Simulation summary

| Compound | Space group | System | Method | Remark | Result | measured |
|---|---|---|---|---|---|---|
| In3As2Sb | #1 | substitutional Si impurity at the In site (site 6 of 6), site fraction 1/12 | DFT-r2SCAN | - | lattice parameter along the a axis 4.430 angstrom; cell parameter along the b axis 7.631 angstrom; unit-cell parameter c 11.62 angstrom; average of the 4 shortest interatomic distances from the doping site 2.497 angstrom; ΔV/V (per-atom volumes) -1.410 % | - |
| Sb2Te3 (diantimony tritelluride) | - | neutral Te antisite on the Sb site in a sheet, supercell size: 35 atoms | WC | doubtful | total spin moment per cell 0.455 μB; largest atomic spin magnetic moment 0.100 μB | - |
| TiPtSi | #62 | (001) surface plane, 3.7 Å thick film | PET-OMat-S (machine-learned potential) | - | specific surface energy 1.96 J/m^2 | - |
| Ni2InSb | #31 | - | DFT-PBEsol | - | DOS within ~0.2 eV of EF 0.380 states/eV per atom | - |
| KNaTaAsO6 | #216 | - | DFT-HSE06 | doubtful: it includes the strain energy of another functional's geometry | mixing energy relative to Na2TaAsO6 and K2TaAsO6 in the R-3 structure 8.389 meV/atom | - |
| WTiC2 | - | (11-20) thin film, slab thickness ca. 8 Å, Miller indices {110} in the underlying cubic lattice, Hf substitution at the outermost Ti positions | DFT-PBEsol | - | average nearest-neighbor distance 2.086 angstrom; vertical distance between the top and bottom atoms 6.281 angstrom; substituent–host NN distance in the slab 2.159 angstrom | - |
| Ag (metallic silver) | - | (001) surface plane, 6.1 Å thick film | DFT-PBEsol | - | DOS within ~0.2 eV of EF 0.340 states/eV per atom | - |
| Al2PAs | #160 | substitutional Sn impurity at the Al site (next to 1 As and 3 P), site fraction 1/14 | DFT-PBEsol | - | lattice parameter along the a axis 3.971 angstrom; unit-cell parameter c 19.33 angstrom; average of the 4 shortest interatomic distances from the doping site 2.593 angstrom; ΔV/V (per-atom volumes) 1.572 % | - |
| SnSi5 | #44 | (010) surface plane, H-passivated thin film, t = 5.9 Å | PW91 | - | ionization potential (IP) 4.41 eV | - |
| SnPtSe4 | C2/m | sheet, 1 layer | PBE+D3(BJ) | - | energy of cleavage 0.43 J/m^2 | - |
| stishovite (silicon(IV) oxide) | #136 | (100) surface plane, 10.6 Å thick film | HSE06@PBE | - | ionization potential (IP) 9.98 eV | SiO2 (amorphous): ionisation energy 9.4 eV |
| In2Al2AsPSb2 | #6 | - | PET-MAD-S 1.6 (machine-learned potential) | - | enthalpy of formation -0.31 eV per atom | - |
| CaPd2Si2 | #139 | (100) surface plane, 8.3 Å thick film | PBE+D2 | doubtful | DOS within ~0.2 eV of EF 0.598 states/eV per atom | - |
| rock-salt lanthanum monoantimonide | #225 | (001) surface plane, 19.4 Å thick film | DFT-PBEsol | - | specific surface energy 0.58 J/m^2 | - |
| Hf2V2GeSi | #99 | substitutional Zr impurity at the vanadium site, site fraction 1/8 | PET-OMAD-S (machine-learned potential) | - | substitutional energy 0.43 eV | - |
| BaSrNF | R3m | - | HSE06@PBE | - | computed lowest direct bandgap 2.682 eV | - |